Simulation summary

r2SCAN+rVV10 run on trigonal MgI₂ (01-11) on tetragonal Si₃Ge (112) [diamond structure (110)] finished: work of interfacial separation = 0.557 J m-2, minimum atom–atom distance between film and substrate = 2.56 angstrom, interface dipole potential = 0.0677 eV
r2SCAN+rVV10 run on cubic InSb (110) on tetragonal HgCdTe₂ (100) [zincblende (110)], coincidence cell 2 finished: work of interfacial separation = 0.892 J m-2, minimum atom–atom distance between film and substrate = 2.78 angstrom, interface dipole potential = -0.0553 eV
r2SCAN+rVV10 run on cubic GaAs (110) on cubic CsPbF₃ (110) finished: work of interfacial separation = 0.590 J m-2, minimum atom–atom distance between film and substrate = 1.91 angstrom, interface dipole potential = 1.68 eV
r2SCAN+rVV10 run on orthorhombic CaZrO₃ (010) on tetragonal HfO₂ (001) finished: work of interfacial separation = 1.91 J m-2, minimum atom–atom distance between film and substrate = 2.05 angstrom, interface dipole potential = -1.91 eV
r2SCAN+rVV10 run on AlB2-type ThNi₂ (0001) on cubic ZrRu (111) finished: work of interfacial separation = 4.16 J m-2, minimum atom–atom distance between film and substrate = 2.43 angstrom, work function difference (ThNi₂ minus ZrRu) = 0.680 eV
r2SCAN+rVV10 run on I4/mmm Pt2Si(101) on Fm-3m ThO2(111) (remark: this method failed a lab check: work of separation) finished: work of interfacial separation = 1.20 J m-2
r2SCAN+rVV10 run on bcc Ta (110) on orthorhombic PtSi (100) finished: work of interfacial separation = 4.18 J m-2, minimum atom–atom distance between film and substrate = 2.40 angstrom, work function difference (Ta minus PtSi) = -0.150 eV
r2SCAN+rVV10 run on Ag(111) on Ti-ended Ti3SiC2(0001) (312 MAX structure) finished: work of separation (WoS) = 3.22 J m-2, Wad (capped at 2γ_metal) = 2.48 J m-2, wetting angle θ = 0 deg, metal–substrate distance = 2.43 angstrom
r2SCAN+rVV10 run on P42/mnm RuO2(110) on Cmcm ZrGe2(021) finished: work of interfacial separation = 2.36 J m-2, minimum atom–atom distance between film and substrate = 1.83 angstrom, work function difference (RuO₂ minus ZrGe₂) = 0.725 eV
r2SCAN+rVV10 run on anti-bixbyite Mg₃P₂ (110) on orthorhombic LaYO₃ (100) finished: work of interfacial separation = 1.70 J m-2, minimum atom–atom distance between film and substrate = 1.92 angstrom, interface dipole potential = 0.934 eV
r2SCAN+rVV10 run on hexagonal AlN (11-20) on α-B₆O (01-12) finished: work of interfacial separation = 3.69 J m-2, minimum atom–atom distance between film and substrate = 1.52 angstrom, interface dipole potential = -1.01 eV
r2SCAN+rVV10 run on cubic Ir (100) on antiperovskite Ti₃InN (100) finished: work of interfacial separation = 5.80 J m-2, minimum atom–atom distance between film and substrate = 2.07 angstrom, work function difference (Ir minus Ti₃InN) = 2.11 eV
r2SCAN+rVV10 run on Cmcm ZrSi(010) on Pm-3m SrTiO3(100) (remark: this method failed a lab check: work of separation) finished: work of interfacial separation = 1.95 J m-2
r2SCAN+rVV10 run on cubic AlAs (110) on tetragonal AlGaAs₂ (100) [zincblende (110)] finished: work of interfacial separation = 1.99 J m-2, minimum atom–atom distance between film and substrate = 2.45 angstrom, interface dipole potential = 0.00102 eV
r2SCAN+rVV10 run on Fm-3m Pt(100) on Pm-3m NbRh3(100), fit 2 finished: work of interfacial separation = 6.75 J m-2, minimum atom–atom distance between film and substrate = 2.73 angstrom, work function difference (Pt minus NbRh₃) = 0.897 eV
r2SCAN+rVV10 run on AuCu3-type TmIn₃ (100) on rock-salt MgO (100) (remark: this method failed a lab check: work of separation) finished: work of interfacial separation = 0.686 J m-2
r2SCAN+rVV10 run on rhombohedral RbLaO₂ (0001) on anti-Ruddlesden-Popper Ca₄P₂O (001), coincidence cell 2 finished: work of interfacial separation = 0.173 J m-2, minimum atom–atom distance between film and substrate = 3.50 angstrom, interface dipole potential = -0.517 eV
r2SCAN+rVV10 run on orthorhombic Mo₂C (101) on rhombohedral BaSiF₆ (11-20) (remark: this method failed a lab check: work of separation) finished: work of interfacial separation = 0.489 J m-2
r2SCAN+rVV10 run on P63/mmc Zr(10-11) on P63/mmc PtSb(10-11), fit 4 finished: work of interfacial separation = 3.81 J m-2, minimum atom–atom distance between film and substrate = 2.55 angstrom, work function difference (Zr minus PtSb) = -0.993 eV
r2SCAN+rVV10 run on Fm-3m Ir(111) on R-3m HgIn(01-12) finished: work of interfacial separation = 3.05 J m-2, minimum atom–atom distance between film and substrate = 2.71 angstrom, work function difference (Ir minus HgIn) = 1.52 eV
r2SCAN+rVV10 run on tetragonal AgTcO₄ (101) on monoclinic In₂Ge₂O₇ (010) finished: work of interfacial separation = 0.837 J m-2, minimum atom–atom distance between film and substrate = 2.14 angstrom, interface dipole potential = -0.212 eV
r2SCAN+rVV10 run on fluorite CaF₂ (111) on A-type Nd₂O₃ (0001) finished: work of interfacial separation = 1.54 J m-2, minimum atom–atom distance between film and substrate = 2.39 angstrom, interface dipole potential = 0.377 eV
r2SCAN+rVV10 run on P-4m2 AlInAs2(100) [zincblende (110)] on P21/m TiS3(001) finished: work of interfacial separation = 0.396 J m-2, minimum atom–atom distance between film and substrate = 2.28 angstrom, interface dipole potential = -0.873 eV
r2SCAN+rVV10 run on I-42d AgAlTe2(110) on I-42d AgGaTe2(110) finished: work of interfacial separation = 0.840 J m-2, minimum atom–atom distance between film and substrate = 2.62 angstrom, interface dipole potential = 0.0297 eV
r2SCAN+rVV10 run on rhombohedral Al₂O₃ (0001) on palmierite-type Sr₃V₂O₈ (0001) finished: work of interfacial separation = 1.92 J m-2, minimum atom–atom distance between film and substrate = 1.79 angstrom, interface dipole potential = 2.23 eV
r2SCAN+rVV10 run on TiSi₂ (001) [Fddd] on tetragonal Ag₂BaGeS₄ (110) (remark: this method failed a lab check: work of separation) finished: work of interfacial separation = 1.25 J m-2
r2SCAN+rVV10 run on orthorhombic Na₂S₅ (001) on tetragonal Ba₃SiO₅ (001) finished: work of interfacial separation = 0.895 J m-2, minimum atom–atom distance between film and substrate = 1.61 angstrom, interface dipole potential = 2.25 eV
r2SCAN+rVV10 run on cubic NaCl (100) on monoclinic Bi₂In₄S₉ (100) finished: work of interfacial separation = 0.182 J m-2, minimum atom–atom distance between film and substrate = 2.87 angstrom, interface dipole potential = -0.972 eV
r2SCAN+rVV10 run on hexagonal Ru (10-11) on orthorhombic AlInN₂ (010) [wurtzite (10-10)] (remark: this method failed a lab check: work of separation) finished: work of interfacial separation = 2.85 J m-2
r2SCAN+rVV10 run on β-W (100) on trirutile MgSb₂O₆ (001) (remark: this method failed a lab check: work of separation) finished: work of interfacial separation = 4.52 J m-2
r2SCAN+rVV10 run on rock-salt NaI (110) on antifluorite Mg₂Si (110) finished: work of interfacial separation = 0.672 J m-2, minimum atom–atom distance between film and substrate = 2.96 angstrom, interface dipole potential = -1.30 eV
r2SCAN+rVV10 run on cubic TiN (100) on tetragonal Hf₂Si (211), coincidence cell 2 finished: work of interfacial separation = 2.36 J m-2, minimum atom–atom distance between film and substrate = 2.20 angstrom, work function difference (TiN minus Hf₂Si) = -1.45 eV